compound & system & method & remark & local s spin magnetization inside the PAW sphere [electrons] & p contribution to the atom's net spin in its projector augmented-wave (PAW) sphere [electrons] \\
\hline
amorphous InGaZnO₄ (a-InGaZnO₄) & O atom (neighbours Zn at 2.02 Å (which has 4 O), In at 2.10 Å (5 O), In at 2.14 Å (4 O), In at 2.21 Å (5 O); 2.66 Å from the defect) at an O vacancy (charge +1; the missing O was bonded to 3 In; nearest metals In at 1.9 Å, In at 2.0 Å, In at 2.2 Å, Zn at 3.1 Å and In at 3.2 Å) & HSE06 on r2SCAN geometries & a learned potential made the glass; it may ionize in a larger cell; this form is never the stable one in HSE06 & 0.010 & 0.071 \\